Computed values

According to HSE06, the Va_Ti defect in anatase TiO₂ in No. 141 (charge -1, spin 1/2, about Cs symmetry) (remark: this charge is never the stable one; the state is in doubt) has a total net spin on oxygen atoms of 1.02 electrons and a total net spin on titanium atoms of -0.02 electrons.